First-principles data

CoNi3Ge2Si2 (space group P4mm)
functional: SevenNet-0 (machine-learned potential)
formation enthalpy: -0.3 eV per atom

Al2YLaO6 (space group I-42m)
functional: MACE-MPA-0 (machine-learned potential)
formation enthalpy: -3.4 eV per atom

NbSiC2 (space group R3m)
functional: DFT (PBE)
formation enthalpy: 0.1 eV per atom

Ge2Sc2Te5 (space group P-3m1)
functional: MACE-MPA-0 (machine-learned potential)
remark: doubtful: it includes the strain energy of another functional's geometry
formation enthalpy: -0.7 eV per atom

VReS2Te2 (space group P-6m2)
functional: PET-OMat-S (machine-learned potential)
remark: doubtful: it includes the strain energy of another functional's geometry
formation enthalpy: -0.2 eV per atom

CoFeS2 (space group Imm2)
functional: DFT (r2SCAN)
remark: doubtful: it includes the strain energy of another functional's geometry
formation enthalpy: -0.2 eV per atom

Na4PtPdC4 (space group P-3m1)
functional: WC
remark: doubtful: it includes the strain energy of another functional's geometry
formation enthalpy: 0.1 eV per atom

TaNb4N5 (space group I4/mmm)
functional: DFT (PBEsol)
remark: doubtful: it includes the strain energy of another functional's geometry
formation enthalpy: -1.4 eV per atom

A-La2O3
functional: DFT (r2SCAN)
formation enthalpy: -3.8 eV per atom
observed: formation enthalpy = -447.3 kcal/mol

Nb3Ti3C4 (space group P3m1)
functional: DFT (LDA)
formation enthalpy: -0.6 eV per atom

Al2PAs (space group C2)
functional: DFT (PBE)
formation enthalpy: -0.6 eV per atom

GaS (space group R3m)
functional: r2SCAN+D3(BJ)
formation enthalpy: -0.8 eV per atom
observed: GaS (P63/mmc): formation enthalpy = -209.3 kJ/mol (298 K)